{"formula": "CH3OH* → CH3O* + H* on Rh(111) precovered with 3.0 PF3/nm²", "case": "supercell area of 1.01 nm²", "xc": "harmonic transition-state theory on RPBE//rev-vdW-DF2", "remark": "any barrier to entering the layer is left out", "base-10 logarithm of the reaction probability per incident gas molecule at 300 °C, if not blocked by the layer": -10.3}